DFT results

[r2SCAN] monoclinic ordered Mg0.25Zn0.75Te in Pm: lowest q = 0 optical phonon frequency ν_opt (minus sign if imaginary) = 40.98 1/cm, average high-frequency dielectric constant = 6.929, long-wavelength index of refraction (isotropic average) = 2.632
[HSE12s] Ti6PtAl in Pm-3: calculated bandgap energy = 0.0 eV
[HSE06] tetragonal As1 Ga2 In1 P2 in I-4m2, at 1.5 gigapascals: calculated lowest direct band-gap energy E_dir = 1.757 eV
[LAK] KPbSb in P63mc: hole effective mass mh* harmonically averaged over directions = 0.336 m_0
[PET-OMat-S (machine-learned potential)] monoclinic Al4 As3 Ga1 N1 P1 in Cm: incompressibility = 77 GPa
[r2SCAN] trigonal S6 V1 Zr2 in P-31m: DOS within ~0.4 eV of EF = 0.354 states/eV per atom, spin polarization ratio near the Fermi energy = 85.47 %, maximum local spin moment = 1.167 Bohr magnetons
[r2SCAN] tetragonal ordered Zr0.5Ti0.5PdCuAl in P-4m2: atomic volume = 15 A^3/atom
[r2SCAN] rhombohedral ordered AlP0.5Sb0.5 in R3m, at 3 gigapascals: lowest q = 0 optical phonon frequency ν_opt (minus sign if imaginary) = 74.89 1/cm, average lattice thermal conductivity at room temperature = 42.07 W/m-K, κL perpendicular to c at room temperature = 46.38 W/m-K, phonon thermal conductivity along the c-axis at room temperature = 33.47 W/m-K, Tr(κL)/3 at room temperature with zero isotopic mass variance = 43.12 W/m-K